Computed values

Fe2SeTe (P-6m2), (11-20) surface, 5.8 Å film | PBE | electron work function 4.28 eV
rhombohedral yttrium scandium nitride (Y₂Sc₅N₇) (R-3m) | LDA (remark: doubtful: it includes the strain energy of another functional's geometry) | formation energy -2.20 eV/atom
monoclinic CoGe (100) (C2/m), thickness t = 17.1 Å | PBE | mean density of states in a window of roughly ±0.2 eV centred on EF 0.668 states/eV per atom
orthorhombic Na₂TeO₃ (100) (Pma2), thickness t = 5.3 Å | PET-OMAD-S (machine-learned potential) | surface energy γ 0.39 J/m^2
cubic potassium sulfide (K₂S) (Fm-3m) | PBE+D3 (remark: doubtful: it includes the strain energy of another functional's geometry) | formation energy -1.15 eV/atom [observed: formation enthalpy -91 kcal/mol (298 K)]
trigonal gold indium telluride (AuInTe₂) (P3m1), (11-20) slab, thickness t = 4.5 Å | PBEsol | electron affinity χ 3.88 eV
monoclinic Bi₄Se₃Te₃ (P2/m), sheet, 1L | LDA (VWN) | calculated lowest direct bandgap 1.229 eV
trigonal NbSiC₂ (P3m1), W atom occupying a Nb lattice site (site 1 of 2), 1 in every 8 substituted | r2SCAN | lattice constant a 3.208 Å | length of lattice vector c 10.95 Å | mean dopant-site bond length (CN = 4) 2.022 Å | ΔV/V (per-atom volumes) -0.730 %
rhombohedral Hg₂STe (R3m), Sb atom occupying a Te lattice site, 1 in every 7 substituted | LDA | mean density of states in a window of roughly ±0.4 eV centred on EF 0.182 states/eV per atom
hexagonal Sc₄CdPb intermetallic (P-6m2), (11-20) slab, thickness t = 7.5 Å | CHGNet 0.3.0 (machine-learned potential) | surface energy γ 0.62 J/m^2
trigonal AlGa₂As₂Sb (P3m1) | PBE | bulk modulus B 57 GPa
NbWTe4 (P-6m2), neutral W-on-Te antisite (next to 3 W), 24-atom cell, from the pure elements | rev-vdW-DF2 | ΔEf 4.07 eV
monoclinic mercury zinc sulfide (Hg₂Zn₃S₅) (Cm), P atom occupying a S lattice site (site 2 of 5), 1 in every 15 substituted | PBE (remark: doubtful: it includes the strain energy of another functional's geometry) | substitution energy 2.31 eV
monoclinic indium gallium sulfide (InGaS₃) (Cm), (010) slab, thickness t = 3.8 Å | PBEsol | electron affinity χ 4.57 eV
orthorhombic MoWSSe₃ (Pmn2₁), sheet, 1L | r2SCAN+D3(BJ) | formation energy -0.69 eV/atom
IrCuAl2 (P4/mmm), (110) surface, 8.4 Å film | PBEsol | electron work function 4.85 eV
monoclinic magnesium cadmium zinc telluride (Mg₂Cd₂ZnTe₅) (Cm), neutral missing Cd atom (site 1 of 2), 30-atom host supercell | PBEsol (remark: doubtful: the moment doesn't fit the electron count, so bands are partly filled on this k-mesh) | total spin magnetic moment of the cell 0.725 Bohr magnetons | maximum local spin moment 0.096 Bohr magnetons
HfZrO4 (P-4m2), neutral Zr vacancy, 24-atom cell, from the pure elements | SevenNet-l3i5+D3(BJ) (machine-learned potential) | ΔEf 16.27 eV
orthorhombic BiSeI (Pnma) | PBEsol (remark: doubtful) | hole effective mass (harmonic mean over directions) 0.663 mₑ
Pd4Te5S3 (R3) | MACE-MPA-0 (machine-learned potential) | bulk modulus B 55 GPa
tetragonal silver copper nitride (Ag₃Cu₃N₂) (P-4m2), Pb atom occupying an Ag lattice site (site 2 of 2), 1 in every 12 substituted | PBE | lattice constant a 4.059 Å | length of lattice vector c 8.497 Å | mean dopant-site bond length (CN = 2) 2.665 Å | ΔV/V (per-atom volumes) 2.401 %
cadmium telluride (CdTe) | PBE0@PBE | calculated lowest direct bandgap 1.915 eV [observed: band gap 1.5 eV (zinc blende)]
YRu3AlSi (P-6m2), Sc substituting for Y, 1 in 6 | r2SCAN | mean density of states in a window of roughly ±0.4 eV centred on EF 0.854 states/eV per atom
trigonal CuAl₃ intermetallic (P-3m1), (10-10) slab, thickness t = 7.2 Å | PBEsol | mean density of states in a window of roughly ±0.2 eV centred on EF 0.319 states/eV per atom
monoclinic TiGeSi (001) (C2/c), thickness t = 10.9 Å | PBE | avg. NN distance rNN 2.567 Å | slab thickness between the outermost nuclei 9.151 Å | minimum distance between any two atoms 2.478 Å
TiSi (Cmmm), (010) surface, 10.3 Å film | r2SCAN | mean density of states in a window of roughly ±0.2 eV centred on EF 0.629 states/eV per atom
monoclinic ZnCd₃SeSTe₂ (Cm) | PBEsol | calculated band gap Eg 0.49 eV
trigonal GaAl₂P₂As (11-20) (P3m1), thickness t = 3.9 Å | r2SCAN (remark: doubtful: it includes the strain energy of another functional's geometry) | surface energy γ 0.72 J/m^2
rhombohedral GeSi₉ (R3m), As atom occupying a Si lattice site (site 9 of 9), 1 in every 36 substituted | PET-OMat-S (machine-learned potential) | substitution energy 0.33 eV
trigonal AlGa₅P₃Sb₃ (P3m1) | PBE | formation energy -0.23 eV/atom
Si (110), 5.8 Å layer with hydrogen surface passivation | HSE06@PBE | electron affinity χ 3.07 eV
LaCu2 (P6/mmm), neutral La vacancy, 36-atom cell, La-rich | SevenNet-0 (machine-learned potential) | ΔEf 2.84 eV